First-principles data

PBEsol ΔSCF on r2SCAN+rVV10 geometries gives a V atom (bonded to O and 3 Cl) of gaseous trichlorooxovanadium (VOCl3) (isolated-molecule calculation) (remark: its lab check passed, but lacked some of these elements; its calibration, in a metal, may not carry over; less sure for a transition metal in a compound) a core-level V 2p3/2 binding energy (from the vacuum level, calibrated to one measured line) of 523.92 eV.